DFT results

harmonic transition-state theory on RPBE//rev-vdW-DF2 predicts that the elementary step CH3CH2OH* → CH2CH2OH* + H* on Br-covered Mo(110) with 5.3 preadsorbed Br atoms per nm² (A = 1.12 nm²) (remark: the layer rearranges into a higher form than its reference, and a lower one may exist) has a log10 of the forward rate constant in s⁻¹ (200 °C) of -2.7, a log10 of the forward rate constant in s⁻¹ (300 °C) of -0.2, a log10 of the forward rate constant in s⁻¹ (400 °C) of 1.5 and a log10 of the backward rate constant in s⁻¹ (300 °C, per site at unit coverages) of 5.1.
harmonic transition-state theory on r2SCAN+rVV10//rev-vdW-DF2 predicts that the transfer of CH3C(O)CC(CH3)O from adsorbed Ru(CH3C(O)CC(CH3)O) onto the Al-terminated RuAl(100) surface leaving Ru as an adatom (remark: the same calculation in rev-vdW-DF2 missed its lab check on barriers) has a log10 of the forward rate constant in s⁻¹ (200 °C) of 3.9, a log10 of the forward rate constant in s⁻¹ (300 °C) of 5.5, a log10 of the forward rate constant in s⁻¹ (400 °C) of 6.6 and a log10 of the backward rate constant in s⁻¹ (300 °C, per site at unit coverages) of 3.1.